Calculated properties

HfTi3O8 (P-4m2), -1% biaxial strain in the (100) plane by SevenNet-0+D3(BJ) (machine-learned potential) => volume 12.0 Å³ per atom